Simulation summary

Formula, System, Functional, Remark, Result
(0001) facet of hexagonal La2O3 bearing 10.0 hydroxyl (OH) groups per square nanometer, "reaction Ru(tmm)(CO)3 → RuC7H6O3* (in which the surface's O-H bond parts; Ru(tmm)(CO)3 = tricarbonyl(trimethylenemethane)ruthenium) at a full inhibitor layer of butanethiol (bound by BuSH + OH* → C4H9S* + H2O; 5.8 per nm²), less one molecule per cell,, 1.20 nm² surface unit cell, gas-phase pressure of 10 Pa", transition-state theory on optB88-vdW//r2SCAN+rVV10, "not checked against measurements; a higher saddle may lie on the way; an unconfirmed saddle; the slab has a lower form; the surface has many forms, and lower ones may exist; with estimated vibrations", "Arrhenius activation energy of the reaction from the adsorbed state at 250 °C 2.41 eV; lg(k/s⁻¹) for the reaction starting from the adsorbed state, 250 °C -10.9; log10(forward TOF / s⁻¹) at 250 °C, without the back reaction -17.2"
a-SiO2 slab with 4.1 surface OH per nm², "reaction O-H* + RuCpEt(CO)2 → O-Ru(C5H5)(CO)2* + C2H6 (RuCpEt(CO)2 = dicarbonyl(cyclopentadienyl)(ethyl)ruthenium) at a full inhibitor layer of bis(dimethylamino)dimethylsilane (bound by SiMe2(NMe2)2 + H* → SiC4H12N* + C2H7N; 2.1 per nm²), less one molecule per cell,, 1.45 nm² surface unit cell, gas-phase pressure of 10 Pa", transition-state theory on HSE06-D3(BJ)//r2SCAN+rVV10, not checked against measurements; one patch of a glass that a learned potential made; the reference layer relaxed to a lower form; the slab has a lower form; with estimated vibrations, "Arrhenius activation energy of the reaction from the adsorbed state at 250 °C 1.85 eV; lg(k/s⁻¹) for the reaction starting from the adsorbed state, 250 °C -5.0; log10 of the reverse rate constant in s⁻¹ at 250 °C -5.1; Arrhenius activation energy for product desorption into the gas phase at 250 °C 0.14 eV; base-10 logarithm of the product desorption rate constant in s⁻¹ at 250 °C 12.6; log10 of the reactive sticking probability at 250 °C -16.0"
"bare tetragonal W2N(001), of the β-Mo2N type", "reaction HfCl4 → HfCl3* + Cl*, 1.46 nm² cell, gas at 10 Pa", transition-state theory on optB88-vdW//r2SCAN+rVV10, r2SCAN+rVV10 missed its lab check on sticking probabilities; its electronic state is in doubt; the slab has a lower form, "Arrhenius activation energy of the reaction from the adsorbed state at 250 °C 0.81 eV; lg(k/s⁻¹) for the reaction starting from the adsorbed state, 250 °C 5.4; log10(forward TOF / s⁻¹) at 250 °C, without the back reaction 4.1"
a-HfO2 (6.7 OH/nm²) after dissociative adsorption of WCl5 into WCl4* and Cl*, "reaction WCl4* + H2 → WHCl3* + HCl, 1.19 nm² surface unit cell, gas-phase pressure of 10 Pa", transition-state theory on r2SCAN+rVV10, not checked against measurements; one patch of a glass that a learned potential made, "Arrhenius activation energy of the reaction from the adsorbed state at 250 °C 1.17 eV; log10 of the attempt frequency for reaction from the adsorbed state in s⁻¹ at 250 °C 10.6; lg(k/s⁻¹) for the reaction starting from the adsorbed state, 250 °C -0.6; log10 of the reverse rate constant in s⁻¹ at 250 °C 10.3; Arrhenius activation energy for product desorption into the gas phase at 250 °C 0.42 eV; log₁₀ of the Arrhenius prefactor for desorption of the gaseous reaction product, in s⁻¹, at 250 °C 15.0"
β-Si3N4(0001) surface terminated with 6.0 OH nm⁻² and 6.0 NH nm⁻², "reaction Mo(PhEt)2 → Mo(PhEt)* + PhEt (Mo(PhEt)2 = bis(ethylbenzene)molybdenum), 1.50 nm² surface unit cell, gas-phase pressure of 10 Pa", transition-state theory on HSE06-D3(BJ)//r2SCAN+rVV10, r2SCAN+rVV10 missed its lab check on sticking probabilities; a higher saddle may lie on the way; a lower path may exist; an upper limit; the slab has a lower form; with estimated vibrations, "Arrhenius activation energy of the reaction from the adsorbed state at 250 °C 2.31 eV; lg(k/s⁻¹) for the reaction starting from the adsorbed state, 250 °C -9.4; log10 of the reactive sticking probability at 250 °C -19.2"
clean Ru(0001), "reaction Hf(NMe2)4 → C8H23HfN4* + H* (by C-H scission; Hf(NMe2)4 = tetrakis(dimethylamido)hafnium) at a full inhibitor layer of (diethylamino)trimethylsilane (bound by SiMe3(NEt2) → SiC7H18N* + ½ H2; 1.9 per nm²), less one molecule per cell,, 1.57 nm² surface unit cell, gas-phase pressure of 10 Pa", transition-state theory on optB88-vdW//r2SCAN+rVV10, not checked against measurements; an unconfirmed saddle; with estimated vibrations, "Arrhenius activation energy of the reaction from the adsorbed state at 250 °C 0.44 eV; lg(k/s⁻¹) for the reaction starting from the adsorbed state, 250 °C 8.8; log10 of the reverse rate constant in s⁻¹ at 250 °C 5.2; log10 of the reactive sticking probability at 250 °C 0.0"
clean TiN(100), "reaction C2H5S* + H2 → EtSH + H* at a full inhibitor layer of ethanethiol (bound by EtSH → C2H5S* + ½ H2; 5.0 per nm²), 1.78 nm² surface unit cell, gas-phase pressure of 10 Pa", transition-state theory on optB88-vdW//r2SCAN+rVV10, "r2SCAN+rVV10 missed its lab check on layers' densities and losses; from a constrained structure, not a true saddle; with estimated vibrations", "Arrhenius activation energy of the reaction from the adsorbed state at 250 °C 0.88 eV; lg(k/s⁻¹) for the reaction starting from the adsorbed state, 250 °C 5.5; log10 of the reactive sticking probability at 250 °C -14.1"
clean Ir(111), "reaction HfCl4 → HfCl3* + Cl* at a full inhibitor layer of butanethiol (bound by BuSH → C4H9S* + ½ H2; 5.7 per nm²), less one molecule per cell,, 1.59 nm² surface unit cell, gas-phase pressure of 10 Pa", transition-state theory on r2SCAN+rVV10, not checked against measurements; with estimated vibrations, "Arrhenius activation energy of the reaction from the adsorbed state at 250 °C 1.34 eV; log10 of the attempt frequency for reaction from the adsorbed state in s⁻¹ at 250 °C 13.1; lg(k/s⁻¹) for the reaction starting from the adsorbed state, 250 °C 0.2; log10 of the reverse rate constant in s⁻¹ at 250 °C 3.2; log10(forward TOF / s⁻¹) at 250 °C, without the back reaction -3.4"
H-passivated Si(110) with a single H bonded to every outermost Si atom, "reaction Si-H* + GeCl4 → Si-Cl* + GeHCl3, 1.25 nm² surface unit cell, gas-phase pressure of 10 Pa", transition-state theory on r2SCAN+rVV10, this method missed its lab check on sticking probabilities, "Arrhenius activation energy of the reaction from the adsorbed state at 250 °C 1.73 eV; log10 of the attempt frequency for reaction from the adsorbed state in s⁻¹ at 250 °C 12.1; lg(k/s⁻¹) for the reaction starting from the adsorbed state, 250 °C -4.6; log10 of the reverse rate constant in s⁻¹ at 250 °C -8.6; log10 of the reactive sticking probability at 250 °C -18.4"
clean Cu(111), "reaction Ir(MeCp)(chd) → Ir(chd)* + MeCp* (Ir(MeCp)(chd) = (1,3-cyclohexadiene)(methylcyclopentadienyl)iridium), 0.88 nm² surface unit cell, gas-phase pressure of 10 Pa", transition-state theory on optB88-vdW//r2SCAN+rVV10, r2SCAN+rVV10 missed its lab check on sticking probabilities, "Arrhenius activation energy of the reaction from the adsorbed state at 250 °C 0.81 eV; lg(k/s⁻¹) for the reaction starting from the adsorbed state, 250 °C 5.0; log10 of the reverse rate constant in s⁻¹ at 250 °C 1.1; log10(forward TOF / s⁻¹) at 250 °C, without the back reaction -1.2"
hydroxylated wurtzite ZnO(0001) (5.6 bridging OH/nm²), "reaction O-H* + HfCl4 → O-HfCl3* + HCl at a full inhibitor layer of butanethiol (bound by BuSH + OH* → C4H9S* + H2O; 5.5 per nm²), less one molecule per cell,, 1.44 nm² surface unit cell, gas-phase pressure of 10 Pa", transition-state theory on rev-vdW-DF2//r2SCAN+rVV10, "not checked against measurements; from a constrained structure, not a true saddle; the polar slab has an unscreened field; the top may be a constrained point on the way into the layer; with estimated vibrations", "Arrhenius activation energy of the reaction from the adsorbed state at 250 °C 0.56 eV; lg(k/s⁻¹) for the reaction starting from the adsorbed state, 250 °C 7.7; log10 of the reactive sticking probability at 250 °C -7.1"
Si0.5Ge0.5(100)-(2×1) slab with one H adsorbed on each atom of the surface dimers, "reaction PH2(tBu) → PH(tBu)* + H* (PH2(tBu) = (tert-butyl)phosphine), 1.22 nm² surface unit cell, gas-phase pressure of 10 Pa", transition-state theory on rev-vdW-DF2//r2SCAN+rVV10, this method missed its lab check on sticking probabilities; one random arrangement of the alloy, "Arrhenius activation energy of the reaction from the adsorbed state at 250 °C 0.79 eV; lg(k/s⁻¹) for the reaction starting from the adsorbed state, 250 °C 4.4; log10 of the reverse rate constant in s⁻¹ at 250 °C 4.9; log10(forward TOF / s⁻¹) at 250 °C, without the back reaction -5.1"
"Cu2O(100) with 5.6 bridging OH per nm² (a model of copper's native oxide), carrying the product of O-H* + MoF6 → O-MoF5* + HF", "reaction MoF5* + H2 → MoHF4* + HF, 1.43 nm² cell, gas at 10 Pa", transition-state theory on HSE06-D3(BJ)//r2SCAN+rVV10, not checked against measurements; a lower path may exist; a spin crossing wasn't calculated; its electronic state is in doubt; the precursor's own reaction is doubtful; the saddle covers only part of the step, "Arrhenius activation energy of the reaction from the adsorbed state at 250 °C 1.10 eV; lg(k/s⁻¹) for the reaction starting from the adsorbed state, 250 °C 0.2; log10 of the reverse rate constant in s⁻¹ at 250 °C 11.8; log10 of the reactive sticking probability at 250 °C -12.9"
bare TiC(100), "reaction Ru(EtCp)2 → C14H17Ru* + H* (by C-H scission; Ru(EtCp)2 = bis(ethylcyclopentadienyl)ruthenium) at a full inhibitor layer of butanethiol (bound by BuSH → C4H9S* + H*; 2.5 per nm²), less one molecule per cell,, 1.21 nm² cell, gas at 10 Pa", transition-state theory on optB88-vdW//r2SCAN+rVV10, not checked against measurements; an unconfirmed saddle; with estimated vibrations, "Arrhenius activation energy of the reaction from the adsorbed state at 250 °C 2.06 eV; lg(k/s⁻¹) for the reaction starting from the adsorbed state, 250 °C -6.7; log10 of the reverse rate constant in s⁻¹ at 250 °C 3.5; log10(forward TOF / s⁻¹) at 250 °C, without the back reaction -8.4"
bare W(110), "reaction Y(MeCp)3 → C18H20Y* + H* (by C-H scission; Y(MeCp)3 = tris(methylcyclopentadienyl)yttrium) at a full inhibitor layer of aniline (bound by aniline → C6H6N* + ½ H2; 2.7 per nm²), less one molecule per cell,, 1.48 nm² cell, gas at 10 Pa", transition-state theory on rev-vdW-DF2//r2SCAN+rVV10, not checked against measurements; an unconfirmed saddle; with estimated vibrations, "Arrhenius activation energy of the reaction from the adsorbed state at 250 °C 0.56 eV; lg(k/s⁻¹) for the reaction starting from the adsorbed state, 250 °C 7.7; log10 of the reverse rate constant in s⁻¹ at 250 °C 5.8; log10 of the reactive sticking probability at 250 °C 0.0"
bare Pt(111), "reaction Hf(NMe2)4 → C8H23HfN4* + H* (by C-H scission; Hf(NMe2)4 = tetrakis(dimethylamido)hafnium) at a full inhibitor layer of butanal (bound by butanal → C4H7O* + ½ H2; 5.4 per nm²), less one molecule per cell,, 1.67 nm² cell, gas at 10 Pa", transition-state theory on optB88-vdW//r2SCAN+rVV10, not checked against measurements; the reference layer relaxed to a lower form; with estimated vibrations, "Arrhenius activation energy of the reaction from the adsorbed state at 250 °C 0.87 eV; lg(k/s⁻¹) for the reaction starting from the adsorbed state, 250 °C 0.8; log10 of the reactive sticking probability at 250 °C -10.4"
bare Mo(110), "reaction Si(OH)(OtBu)3 → Si(OtBu)3* + OH* (Si(OH)(OtBu)3 = tris(tert-butoxy)(hydroxy)silane) at a full inhibitor layer of butanethiol (bound by BuSH → C4H9S* + ½ H2; 5.9 per nm²), less one molecule per cell,, 1.54 nm² cell, gas at 10 Pa", transition-state theory on rev-vdW-DF2//r2SCAN+rVV10, "not checked against measurements; a structure isn't fully relaxed; a surface atom is drawn up, over an unknown barrier; from a constrained structure, not a true saddle; with estimated vibrations", "Arrhenius activation energy of the reaction from the adsorbed state at 250 °C 7.59 eV; lg(k/s⁻¹) for the reaction starting from the adsorbed state, 250 °C -60.9; log10 of the reactive sticking probability at 250 °C -75.1"
amorphous Al2O3 with 7.2 F per nm², "reaction RuCp2 → Ru(C5H5)* + C5H5* (RuCp2 = bis(cyclopentadienyl)ruthenium), 1.11 nm² cell, gas at 10 Pa", transition-state theory on optB88-vdW//r2SCAN+rVV10, r2SCAN+rVV10 missed its lab check on sticking probabilities; a lower path may exist; a structure isn't fully relaxed; one patch of a glass that a learned potential made; the slab has a lower form, "Arrhenius activation energy of the reaction from the adsorbed state at 250 °C 3.03 eV; lg(k/s⁻¹) for the reaction starting from the adsorbed state, 250 °C -16.9; log10 of the reverse rate constant in s⁻¹ at 250 °C 9.0; log10(forward TOF / s⁻¹) at 250 °C, without the back reaction -20.1"
"amorphous MoO3 slab with a surface OH density of 4.1 per nm², modeling the native oxide on molybdenum", "reaction O-H* + Ru(tmm)(CO)3 → O-Ru(CO)3(tmm·H)* (Ru(tmm)(CO)3 = tricarbonyl(trimethylenemethane)ruthenium) at a full inhibitor layer of butanethiol (bound by BuSH + OH* → C4H9S* + H2O; 4.1 per nm²), less one molecule per cell,, 1.46 nm² surface unit cell, gas-phase pressure of 10 Pa", transition-state theory on rev-vdW-DF2//r2SCAN+rVV10, "not checked against measurements; from a constrained structure, not a true saddle; one patch of a glass that a learned potential made; with estimated vibrations", "Arrhenius activation energy of the reaction from the adsorbed state at 250 °C 1.74 eV; lg(k/s⁻¹) for the reaction starting from the adsorbed state, 250 °C -3.6; log10 of the reverse rate constant in s⁻¹ at 250 °C 0.9; log10(forward TOF / s⁻¹) at 250 °C, without the back reaction -11.3"
bare Co(0001), "reaction C5H7O2* + H2 → Hacac + H* at a full inhibitor layer of acetylacetone (enol) (bound by Hacac → C5H7O2* + ½ H2; 2.7 per nm²), 1.47 nm² cell, gas at 10 Pa", transition-state theory on r2SCAN+rVV10, this method missed its lab check on layers' densities and losses, "Arrhenius activation energy of the reaction from the adsorbed state at 250 °C 1.16 eV; log10 of the attempt frequency for reaction from the adsorbed state in s⁻¹ at 250 °C 10.9; lg(k/s⁻¹) for the reaction starting from the adsorbed state, 250 °C -0.3; log10 of the reactive sticking probability at 250 °C -13.5"
wurtzite CoO(0001) with 5.7 bridging OH per nm² (a model of cobalt's native oxide), "reaction Ru(tmm)(CO)3 → C7H5O3Ru* + H* (by C-H scission, and then H2O leaves to the gas; Ru(tmm)(CO)3 = tricarbonyl(trimethylenemethane)ruthenium) at a full inhibitor layer of aniline (bound by aniline + OH* → C6H6N* + H2O; 3.6 per nm²), 1.40 nm² cell, gas at 10 Pa", transition-state theory on r2SCAN+rVV10, "not checked against measurements; an upper limit; from a constrained structure, not a true saddle; with estimated vibrations", "Arrhenius activation energy of the reaction from the adsorbed state at 250 °C 1.82 eV; log10 of the attempt frequency for reaction from the adsorbed state in s⁻¹ at 250 °C 12.9; lg(k/s⁻¹) for the reaction starting from the adsorbed state, 250 °C -4.6; log10 of the reactive sticking probability at 250 °C -16.5"
OH-terminated 4H-SiC(0001) (one OH per surface Si atom), "reaction O-H* + Hf(MeCp)2Me(OMe) → O-Hf(MeCp)2(OMe)* + CH4 (Hf(MeCp)2Me(OMe) = methoxo(methyl)bis(methylcyclopentadienyl)hafnium), 0.98 nm² surface unit cell, gas-phase pressure of 10 Pa", transition-state theory on rev-vdW-DF2//r2SCAN+rVV10, this method missed its lab check on sticking probabilities; on the hexagonally stacked one of this polytype's two terraces; the saddle may be that of another motion, "Arrhenius activation energy of the reaction from the adsorbed state at 250 °C 1.19 eV; lg(k/s⁻¹) for the reaction starting from the adsorbed state, 250 °C -1.1; log10 of the reverse rate constant in s⁻¹ at 250 °C -3.8; log10 of the reactive sticking probability at 250 °C -14.2"
hydroxylated rutile SnO2(110) with terminal and bridging OH at 4.7 and 4.7 per nm² respectively, "reaction O-H* + MoO2Cl2 → O-MoO2Cl* + HCl at a full inhibitor layer of (dimethylamino)trimethylsilane (bound by SiMe3(NMe2) + H* → SiC3H9* + C2H7N; 2.3 per nm²), less one molecule per cell,, 1.29 nm² surface unit cell, gas-phase pressure of 10 Pa", transition-state theory on rev-vdW-DF2//r2SCAN+rVV10, not checked against measurements; sensitive to the slab's thickness; with estimated vibrations, "Arrhenius activation energy of the reaction from the adsorbed state at 400 °C 0.64 eV; lg(k/s⁻¹) for the reaction starting from the adsorbed state, 400 °C 8.4; log10 of the reverse rate constant in s⁻¹ at 400 °C 10.2; log10 of the reactive sticking probability at 400 °C -4.9"
"bare TaN(100), cubic phase, distorted", "reaction HfCl4 → HfCl3* + Cl* at a full inhibitor layer of aniline (bound by aniline → C6H6N* + ½ H2; 3.9 per nm²), less one molecule per cell,, 1.54 nm² surface unit cell, gas-phase pressure of 10 Pa", transition-state theory on rev-vdW-DF2//r2SCAN+rVV10, not checked against measurements; its electronic state is in doubt; the ideal slab's distortion is peculiar to this cell; with estimated vibrations, "Arrhenius activation energy of the reaction from the adsorbed state at 250 °C 0.90 eV; lg(k/s⁻¹) for the reaction starting from the adsorbed state, 250 °C 4.5; log10 of the reverse rate constant in s⁻¹ at 250 °C 4.1; log10(forward TOF / s⁻¹) at 250 °C, without the back reaction 3.9"
"hydroxylated monoclinic ZrO2(-111), with 4.5 bridging OH per nm², carrying the product of O-H* + Ru(dmpd)2 → O-Ru(dmpd)* + Hdmpd", "reaction Ru(dmpd)* + H2 → RuH(dmpd)* + H* (with that H on an atom that held the fragment), 1.33 nm² cell, gas at 10 Pa", transition-state theory on HSE06-D3(BJ)//r2SCAN+rVV10, not checked against measurements; includes a rearrangement of the surface; the precursor's own reaction is doubtful, "Arrhenius activation energy of the reaction from the adsorbed state at 250 °C 0.86 eV; lg(k/s⁻¹) for the reaction starting from the adsorbed state, 250 °C 5.5; log10(forward TOF / s⁻¹) at 250 °C, without the back reaction -1.0"
OH-terminated a-WO3 (4.1 OH/nm²) as a model for tungsten native oxide, "reaction O-H* + MoO2Cl2 → O-MoO2Cl* + HCl at a full inhibitor layer of butylphosphonic acid (bound by BuPO3H2 + OH* → PC4H10O3* + H2O; 1.4 per nm²), 1.46 nm² surface unit cell, gas-phase pressure of 10 Pa", transition-state theory on HSE06-D3(BJ)//r2SCAN+rVV10, not checked against measurements; an unconfirmed saddle; one patch of a glass that a learned potential made; with estimated vibrations, "Arrhenius activation energy of the reaction from the adsorbed state at 400 °C 0.46 eV; lg(k/s⁻¹) for the reaction starting from the adsorbed state, 400 °C 9.8; log10 of the reverse rate constant in s⁻¹ at 400 °C 11.1; log10 of the reactive sticking probability at 400 °C -3.0"
clean Rh(111), "reaction Ru(EtCp)2 → C14H17Ru* + H* (by C-H scission; Ru(EtCp)2 = bis(ethylcyclopentadienyl)ruthenium) at a full inhibitor layer of aniline (bound by aniline → C6H6N* + ½ H2; 3.0 per nm²), less one molecule per cell,, 0.99 nm² surface unit cell, gas-phase pressure of 10 Pa", transition-state theory on r2SCAN+rVV10, not checked against measurements; r2SCAN+rVV10's magnetism here may be an artefact; with estimated vibrations, "Arrhenius activation energy of the reaction from the adsorbed state at 250 °C 0.21 eV; log10 of the attempt frequency for reaction from the adsorbed state in s⁻¹ at 250 °C 13.0; lg(k/s⁻¹) for the reaction starting from the adsorbed state, 250 °C 11.0; log10 of the reverse rate constant in s⁻¹ at 250 °C 7.4; log10 of the reactive sticking probability at 250 °C 0.0"